Task: estimate the hybrid DFT (HSE06) result for tetragonal MnCo5Ga4 (space group P4/mmm).
Answer: magnetic moment 0.8 μB per atom

Task: estimate the optB86b-vdW+SOC result for tetragonal MnPdAl2 (space group P4/mmm).
Answer: magnetic moment 0.5 μB per atom

Q: What does mTASK give for monoclinic CoFCl (space group P2_1/m)?
A: The magnetic moment is 1.0 μB per atom.

Q: What does DFT (r2SCAN) give for Co2PdNi5 (space group R3m)?
A: The magnetic moment is 1.0 μB per atom.

Q: What does hybrid DFT (HSE06) give for a (010) film of MnCr2TaO8 (about 10 Å thick (on the ordered crystal's own axes), with Se for the outermost O)?
A: The magnetic moment is 0.7 μB per atom.

Task: estimate the optB88-vdW result for the (111) surface of CoPt3 (space group Pm-3m) (11.1 Å film).
Answer: magnetic moment 0.7 μB per atom

Task: estimate the HSE12s result for a (110)-oriented surface of orthorhombic Fe4PtNi (space group Pmmm) (6.2 Å slab).
Answer: magnetic moment 2.4 μB per atom

Q: What does hybrid DFT (HSE06) give for a (100)-oriented surface of orthorhombic EuFeO3 (space group Pnma) (5.3 Å slab) (remark: not the ground state; doubtful: the cells may be in different spin or electronic states, so their differences needn't come from the stated change)?
A: The magnetic moment is 2.0 μB per atom.